trigonal MnCr2O8 (space group #147); r2SCAN+rVV10; formation energy -1.76 eV per atom
PbSiN2 (space group I-42d); r2SCAN meta-GGA; formation energy -0.43 eV per atom